Computed values

| Crystal | Symmetry | Case | Theory | Average volume per atom [Å³/atom] |
|---|---|---|---|---|
| Ag2ScZn | #225 | - | PET-MAD-S 1.6 (machine-learned potential) | 17.4 |
| OSn3 | #155 | - | PBEsol | 22.0 |
| AlAu2CuTe4 | #39 | under 1.5 GPa | PET-OMat-S (machine-learned potential) | 28.5 |
| B3Co6GeHf3Si2 | #42 | biaxial ε∥ = -1.5%, (001) plane | r2SCAN+rVV10+SOC | 11.4 |
| CuIrNb2Ti2 | #123 | - | r2SCAN | 15.8 |
| Cd3SeTe3Zn | #160 | - | PBEsol | 31.2 |
| Al4ZrNbO10 | Amm2 | - | r2SCAN | 11.0 |
| As7GaIn6 | #146 | - | LDA | 27.0 |
| GaTi2Zn | #123 | - | PBEsol | 14.9 |
| AlAs3In3N | #156 | biaxial ε∥ = +1.2%, (0001) plane | r2SCAN | 24.0 |
| AlCu4Ga3O8 | #1 | - | r2SCAN | 11.6 |
| RuCuAl3 | I4mm | - | PET-OMat-S (machine-learned potential) | 13.8 |